1. Rh at the symmetric Σ17 [001] tilt grain boundary with (530) boundary plane in bcc Mo, solute on the Mo site 3.0 Å away from the interface plane, boundary area of 0.87 nm² per solute atom: r2SCAN (remark: this method missed its lab check) segregation energy relative to a substitutional site in bulk Mo (negative = favorable segregation) -0.60 eV